We ran DFT-PBEsol on Ga$_\text{Se}^{0}$ (site 4 of 7) in a sheet of Ga$_{2}$In$_{6}$Se$_{7}$Te (32-atom simulation cell) (remark: doubtful) and found that its work function φ is 4.80 eV.

When MgO$_{2}$Zn (space group No. 59) is calculated with rigid-ion Morse (force field), the G$_{VRH}$ is 106.8 GPa, the Hill Young's modulus E$_{H}$ is 267.3 GPa, the ν$_{VRH}$ is 0.251, the aggregate compressional wave velocity V$_{P}$ is 7.685 km/s, the polycrystalline shear wave velocity is 4.432 km/s and the Debye temperature Θ$_{D}$ from the average sound velocity is 697.0 K.

When Ag$_{5}$Se$_{6}$Sn (space group No. 12) is calculated with r2SCAN+SOC, the mean density of states in a window of roughly ±0.4 eV centred on E$_{F}$ is 0.408 states/eV per atom.

We ran EAM (force field) on Ti2Pt2Co3Cu (space group Pm) and found that its G$_{VRH}$ is 42.63 GPa, its Hill Young's modulus E$_{H}$ is 117.9 GPa, its highest zone-center phonon frequency of the computed cell is 300.2 cm-1, its mixing enthalpy with respect to P21/m TiPtCu$_{2}$ and P21/m TiPtCo$_{2}$ is -1.572 meV/atom, its ν$_{VRH}$ is 0.383 and its aggregate compressional wave velocity V$_{P}$ is 4.472 km/s.

We ran vdW-DF3-opt2 on the (11-20) surface of Ba3Ca (space group P-6m2) (6.3 Å film) (remark: doubtful: it includes the strain energy of another functional's geometry) and found that its surface energy γ is 0.43 J m⁻².

When an Al$_{5}$As$_{2}$P$_{2}$Sb(010) slab (space group No. 8) (4.0 Å thin film) is calculated with DFT-HSE06, the surface energy γ is 0.63 J m⁻².

We ran DFT-PBEsol on an AsCa$_{2}$NZn(100) slab (space group No. 11) (19.0 Å thin film) and found that its VBM depth below vacuum is 2.33 eV.

We ran rVV10 on a 2D form of GaI$_{4}$Y (space group No. 12) (2-layer) and found that its cleavage energy E$_{cl}$ is 0.25 J m⁻².